DFT results

We ran r²SCAN on NaPbSeI [R3m] and found that its E_f is -1.10 eV per atom.

When InAl2Sn [Fm-3m] is calculated with PET-OMAD-S (machine-learned potential), the cell volume per atom is 21.6 Å³ per atom.